Computed values

r2SCAN run on Zr₃IrN (Cmcm, No. 63) finished: bulk modulus = 184 GPa
r²SCAN+rVV10 run on Ga₄GeSb₂Se (I4̄2m, No. 121) finished: bulk modulus = 58 GPa
r2SCAN run on Ra₂CaO₃ (P3̄m1, No. 164) finished: bulk modulus = 76 GPa
r2SCAN run on ZrZn₂Sn (P4/mmm, No. 123) finished: bulk modulus = 103 GPa
r2SCAN run on MoCoP (Pnma) finished: bulk modulus = 265 GPa
r2SCAN run on fergusonite LuNbO₄ finished: bulk modulus = 162 GPa
r²SCAN+rVV10 run on Ba6BiP3 (P21/m) finished: bulk modulus = 29 GPa
r2SCAN run on Hf₃GeO₈ (I4̄2m, No. 121) finished: bulk modulus = 229 GPa
r2SCAN run on CoGa₂Al₆ (P6̄2m, No. 189) finished: bulk modulus = 87 GPa
r2SCAN run on Zn₂SnS₄ (I4̄, No. 82) finished: bulk modulus = 44 GPa
r2SCAN run on BiCuOTe (P4/nmm, No. 129) finished: bulk modulus = 75 GPa
r2SCAN run on Cd2Sn2As3N (C2) finished: bulk modulus = 66 GPa